HSE06 gives Zr4O2SbS (space group P-6m2) (on the lattice of Zr4C2SbS) a density of states within about 0.2 eV of the Fermi energy of 0.483 states/eV per atom.

r2SCAN gives monoclinic Ir2Ca3Sr2 (space group C2/m) a density of states within about 0.2 eV of the Fermi energy of 0.469 states/eV per atom, a Voigt–Reuss–Hill shear modulus of 18.16 GPa, a Hill Young's modulus EH of 46.69 GPa, a Hill-averaged Poisson ratio of 0.286, a longitudinal acoustic velocity (polycrystalline average) of 3.315 km s⁻¹ and an isotropic aggregate VS of 1.815 km s⁻¹.

r2SCAN predicts that rhombohedral Al2NO (space group R-3m) has a density of states within about 0.2 eV of the Fermi energy of 0.229 states/eV per atom and an average Fermi velocity of 6.443 10⁵ m/s.

HSE06 gives tetragonal MoU2 (space group I4/mmm) a density of states within about 0.2 eV of the Fermi energy of 1.476 states/eV per atom and an average Fermi velocity of 3.120 10⁵ m/s.

HSE06 gives orthorhombic Ga5Ru2Sr (space group Immm) a density of states within about 0.2 eV of the Fermi energy of 0.410 states/eV per atom.

r2SCAN predicts that tetragonal BiZrEr (space group P4/nmm) (at 3 GPa) (remark: doubtful) has a density of states within about 0.2 eV of the Fermi energy of 2.135 states/eV per atom.

r2SCAN predicts that monoclinic Co2Ge3 (space group C2/c) has a density of states within about 0.2 eV of the Fermi energy of 0.395 states/eV per atom.

HSE06 predicts that tetragonal CdU (space group P4/mmm) (remark: doubtful: it relaxed to a cell whose proportions differ from the given one's by over 8%) has a density of states within about 0.2 eV of the Fermi energy of 0.544 states/eV per atom, a spin polarisation in the vicinity of the Fermi level of 7.66 % and a maximum site-projected spin moment of 2.594 μB.

vdW-DF predicts that ZnTi2N MAX phase (+1.12% shear strain between [0001] and [11-20]) has a density of states within about 0.2 eV of the Fermi energy of 0.591 states/eV per atom, an E(ε) − E(0) of 0.490 meV/atom and a τ_shear of 0.997 GPa.

LDA predicts that Mg3Pd4Pb2 (space group P-3m1) has a density of states within about 0.2 eV of the Fermi energy of 0.310 states/eV per atom.

OFR2 gives A15 AuTa3 (space group Pm-3n) (-3% biaxial strain in the (111) plane) a density of states within about 0.2 eV of the Fermi energy of 1.286 states/eV per atom.

WC gives orthorhombic Pd3Ni (space group Cmmm) a density of states within about 0.2 eV of the Fermi energy of 1.705 states/eV per atom, an average Fermi velocity of 2.548 10⁵ m/s, a spin polarisation in the vicinity of the Fermi level of -54.02 % and a maximum site-projected spin moment of 0.898 μB.